DFT results

KGeH (P21/m), at 300 K by r²SCAN+rVV10 → ω at 50% κ$_{ph}$ accumulation 46 cm-1, ω at 90% κ$_{ph}$ accumulation 105 cm-1
orthorhombic antiperovskite Ca$_3$OSi (Pnma, no. 62), T = 600 K by r2SCAN meta-GGA → ω at 50% κ$_{ph}$ accumulation 101 cm-1, ω at 90% κ$_{ph}$ accumulation 295 cm-1